First-principles data

A substitutional hafnium impurity at the yttrium site in MgY2Rh4P3 [C222] (1 of 6 replaced) was studied in GGA-PBEsol (remark: doubtful: it relaxed to a cell whose proportions differ from the given one's by over 8%), where its substitution energy equals 1.0 eV.
Within TM, a substitutional arsenic impurity at the phosphorus site in Pd5CdP [P4/mmm] (1 of 4 replaced) (remark: doubtful: it includes the strain energy of another functional's geometry) is found to have a substitution energy of 0.5 eV.
Within HSE06 hybrid DFT, a substitutional indium impurity at the tin site (site 1 of 2) in SnGe4 [Cm] (1 of 6 replaced) is found to have a substitution energy of 0.5 eV.
A substitutional gallium impurity at the tin site (6-fold site) in CaSn2O4 [Imma] (1 of 8 replaced) was studied in GGA-PBEsol, where its substitution energy equals 0.1 eV.